Simulation summary

Formula; Case; Functional; Remark; Result
m-hafnium(IV) oxide; W–H complex (W(Hf)–H(i)), in its lowest form at each charge; HSE; not checked against measurements; relaxation volume of the defect with charge 0 -3.1 Å3
diamond cubic elemental silicon; Zn–Na complex (Zn(Si)–Na(i)), in its lowest form at each charge; HSE; -; "ΔV_rel (q = -1, E_F = E_V) 16.2 Å3; trace of the relaxation volume tensor for q = -1, E_F at the CBM 19.1 Å3; change in formation energy per unit tensile biaxial strain in the (001) plane for charge state -1 with the Fermi level at the valence band maximum -125 meV/%; rate of change of the formation energy with uniaxial-stress tensile strain along [110], q = -1, Fermi energy at the valence band edge, lowest value over orientations -61 meV/%; max. dE_f/dε over orientations (uniaxial stress ∥ [110], tensile ε > 0, q = -1, E_F = E_VBM) -56 meV/%"